{"formula": "triclinic C8H12N2O4", "sg": "No. 2", "xc": "r²SCAN+rVV10", "heat of formation [eV/atom]": -0.4}
{"formula": "V7P4", "sg": "C2/m", "xc": "r²SCAN", "heat of formation [eV/atom]": -0.9}
{"formula": "trigonal intermetallic Ag7Ga2", "sg": "No. 162", "xc": "r²SCAN", "heat of formation [eV/atom]": 0.0}
{"formula": "orthorhombic tungsten iron silicide (WFeSi)", "sg": "No. 62", "xc": "r²SCAN", "heat of formation [eV/atom]": -0.2}
{"formula": "orthorhombic magnesium iridium boride (Mg6Ir11B5)", "sg": "No. 25", "xc": "r²SCAN", "heat of formation [eV/atom]": -0.5}
{"formula": "orthorhombic intermetallic Cs2PdBi2", "sg": "No. 63", "xc": "r²SCAN+rVV10", "heat of formation [eV/atom]": -0.5}
{"formula": "tetragonal intermetallic Mg5Rh4Ir", "sg": "No. 123", "xc": "r²SCAN", "heat of formation [eV/atom]": -0.4}
{"formula": "monoclinic (H3O)(H2)Cl·2H2O", "sg": "No. 9", "xc": "r²SCAN+rVV10", "heat of formation [eV/atom]": -0.9}
{"formula": "rhombohedral MnZr4(PO4)6", "sg": "No. 148", "xc": "r²SCAN+U", "heat of formation [eV/atom]": -3.0}
{"formula": "PrAsS", "sg": "Pnma", "xc": "r²SCAN", "heat of formation [eV/atom]": -1.8}
{"formula": "triclinic intermetallic Pd4GaSn2", "sg": "No. 1", "xc": "r²SCAN", "heat of formation [eV/atom]": -0.5}
{"formula": "rhombohedral intermetallic Mg4Au2Sn", "sg": "No. 166", "xc": "r²SCAN", "heat of formation [eV/atom]": -0.4}
{"formula": "tetragonal intermetallic YNi2Sn2", "sg": "No. 129", "xc": "r²SCAN", "heat of formation [eV/atom]": -0.5}
{"formula": "trigonal PbInIO6", "sg": "No. 149", "xc": "r²SCAN", "heat of formation [eV/atom]": -1.0}
{"formula": "tetragonal Eu2BrClF2", "sg": "No. 99", "xc": "r²SCAN", "heat of formation [eV/atom]": -3.4}
{"formula": "cubic potassium silver mercury fluoride (KAg4Hg3F12)", "sg": "No. 204", "xc": "r²SCAN", "heat of formation [eV/atom]": -1.5}
{"formula": "tetragonal intermetallic MnNi2Au", "sg": "No. 139", "xc": "r²SCAN", "heat of formation [eV/atom]": -0.1}
{"formula": "orthorhombic HgZn(AsO4)(OH)", "sg": "No. 62", "xc": "r²SCAN", "heat of formation [eV/atom]": -1.2}
{"formula": "Ba4SbTe2", "sg": "I41/amd", "xc": "r²SCAN+rVV10", "heat of formation [eV/atom]": -1.6}
{"formula": "orthorhombic intermetallic SrMg5Zn3", "sg": "No. 63", "xc": "r²SCAN", "heat of formation [eV/atom]": -0.1}
{"formula": "Ni4IrCu", "sg": "C2/m", "xc": "r²SCAN", "heat of formation [eV/atom]": 0.0}
{"formula": "tetragonal intermetallic TiPd4Zn2In", "sg": "No. 123", "xc": "r²SCAN", "heat of formation [eV/atom]": -0.6}
{"formula": "tetragonal barium nickel silver nitride (Ba2NiAgN)", "sg": "No. 123", "xc": "r²SCAN", "heat of formation [eV/atom]": -0.4}
{"formula": "Sc4Mg3Pd", "sg": "P4/mmm", "xc": "r²SCAN", "heat of formation [eV/atom]": -0.3}
{"formula": "KRuHCl6", "sg": "P-1", "xc": "r²SCAN+rVV10", "heat of formation [eV/atom]": -1.1}
{"formula": "Y(SH)S", "sg": "P21/m", "xc": "r²SCAN", "heat of formation [eV/atom]": -1.6}
{"formula": "rhombohedral intermetallic Mg12RuIn6", "sg": "No. 148", "xc": "r²SCAN", "heat of formation [eV/atom]": -0.1}
{"formula": "hexagonal intermetallic GdRh3", "sg": "No. 194", "xc": "r²SCAN", "heat of formation [eV/atom]": -0.6}
{"formula": "orthorhombic intermetallic MgCuAl", "sg": "No. 38", "xc": "r²SCAN", "heat of formation [eV/atom]": -0.2}
{"formula": "monoclinic CoSeO3·2H2O", "sg": "No. 14", "measured": "formation enthalpy -1115.6 kJ/mol for CoSeO3(H2O)2 (single crystal, 298.15 K, solution calorimetry)", "xc": "r²SCAN+U", "heat of formation [eV/atom]": -1.1}
{"formula": "YbCoH3", "sg": "Pm-3m", "xc": "r²SCAN", "heat of formation [eV/atom]": -0.5}
{"formula": "orthorhombic intermetallic La2Pt9Al", "sg": "No. 65", "xc": "r²SCAN", "heat of formation [eV/atom]": -1.0}